Q: What does LDA give for a S substitutional on Br in InBr (space group #63) (substitution level 1/12) (remark: doubtful: it includes the strain energy of another functional's geometry)?
A: The substitution energy is 0.93 eV.

Q: What does PET-OMAD-S (machine-learned potential) give for a Ga substitutional on Si in PdSi (space group #198) (substitution level 1/16)?
A: The substitution energy is -0.59 eV.

Q: What does r²SCAN give for a Si substitutional on N in Li3BN2 (space group #141) (substitution level 1/8) (remark: doubtful: it includes the strain energy of another functional's geometry)?
A: The substitution energy is 4.83 eV.

Task: estimate the GGA-PBEsol result for a W substitutional on Zr (site 2 of 2) in Zr3Ta2C5 (space group #12) (substitution level 1/9) (remark: doubtful: it includes the strain energy of another functional's geometry).
Answer: substitution energy 2.37 eV

Q: What does MACE-MPA-0 (machine-learned potential) give for an O substitutional on N (next to 3 Hf and 3 Nb) in Hf2Zr2NbN5 (space group #160) (substitution level 1/20)?
A: The substitution energy is -1.43 eV.

Task: estimate the PET-OMat-S+D3(BJ) (machine-learned potential) result for a Ge substitutional on Sb in B2AsSb (space group #160) (substitution level 1/7).
Answer: substitution energy -0.43 eV

Task: estimate the SevenNet-l3i5 (machine-learned potential) result for N substituting for O (next to 1 Pt and 2 Ru) in RuPtO4 (space group Cmmm) (1 in 16).
Answer: substitution energy 2.93 eV

Q: What does r²SCAN give for a Ga substitutional on Sn in Sn2CSi (space group #115) (substitution level 1/16)?
A: The substitution energy is -0.22 eV.

Q: What does SevenNet-l3i5 (machine-learned potential) give for a Si substitutional on Al (site 2 of 2) in InAlN2 (space group #156) (substitution level 1/8)?
A: The substitution energy is 0.95 eV.

Task: estimate the GGA-PBEsol result for a Sr substitutional on Ca in CaN2 (space group #139) (substitution level 1/8).
Answer: substitution energy 0.22 eV

Q: What does AM05 give for Bi substituting for Zr (site 2 of 2) in Zr3SiO8 (space group Cmmm) (1 in 6) (remark: doubtful: it includes the strain energy of another functional's geometry)?
A: The substitution energy is 7.39 eV.

Task: estimate the MACE-MPA-0 (machine-learned potential) result for Hf substituting for Ta in ZrTiTaN3 (space group P3m1) (1 in 4).
Answer: substitution energy -1.64 eV

Q: What does SevenNet-0+D3(BJ) (machine-learned potential) give for an As substitutional on Se (next to 3 Ga) in In3GaTe2Se2 (space group #156) (substitution level 1/8)?
A: The substitution energy is 0.80 eV.

Q: What does GGA-PBEsol give for a Ge substitutional on B in AlBSb2 (space group #115) (substitution level 1/8)?
A: The substitution energy is -0.75 eV.

Q: What does rev-vdW-DF2 give for Sb substituting for Ge (next to 3 Si and 1 Sn) in SnSi2CGe2 (space group P3m1) (1 in 8) (remark: doubtful: it includes the strain energy of another functional's geometry)?
A: The substitution energy is 1.08 eV.

Q: What does PBE+D3(BJ) give for a Ba substitutional on Sr in SrCu2O2 (space group #70) (substitution level 1/6) (remark: doubtful: it includes the strain energy of another functional's geometry)?
A: The substitution energy is 0.29 eV.